First-principles data

* HfO2 with the monoclinic P21/c structure, Sc acceptors on 12.5% of the cation sublattice, O-site vacancies (3.12%) providing charge compensation, in-plane cell vectors of the polar phase's (111) plane scaled by +2% biaxial strain, own orientation of lowest energy, one special quasi-random Hf28Sc4O62 cell: PBEsol (remark: not checked against measurements) mean static dielectric constant at fixed strain 18.9, out-of-plane static permittivity at fixed strain, long axis about 55° and twofold axis about 55° from the film normal, with the normal inside the obtuse monoclinic angle 20.1, mean electronic dielectric constant 5.02, lowest principal clamped static permittivity ε^S 16.1, intermediate principal component of the static permittivity tensor (clamped) 20.3, highest principal component of the static clamped-strain permittivity 20.3
* gas-phase dissociative ionization e⁻ + InMeEt → InEt⁺ + CH3 + 2 e⁻: r2SCAN-D4//ωB97X-D3(BJ) (remark: not checked against measurements) thermodynamic threshold energy at 0 K 7.92 eV
* adsorbed CCHCHC on Ir(211): RPBE//rev-vdW-DF2 (remark: the same calculation in rev-vdW-DF2 missed its lab check) formation energy with CH4(g) and H2(g) as reference states 5.09 eV
* alpha-quartz SiO2 (P3221), interstitial Pt, net spin 0 μB at charge 0 and 1 μB at charge -1: HISS + one-dimensional multiphonon theory with HSE06 coupling (remark: one charge is never the lowest (negative U); one vibration describes it poorly; from an extrapolated curve; near or past the s-wave limit, so it only shows fast capture; such values missed their lab check badly, and real capture can be far faster) direct nonradiative multiphonon electron capture cross section at T = 300 K, initial charge state 0 1.4e-14 cm²